Q: What does r2SCAN give for CoAsTe [Pmn2$_1$, orthorhombic]?
A: The magnitude of the As quadrupole coupling constant is 152 MHz, the highest zero-field quadrupole resonance frequency of the As nuclei is 75.9 MHz, the electric field gradient V$_{zz}$ at Te is 19.2 ×10²¹ V/m² and the η$_Q$(Te) is 0.70.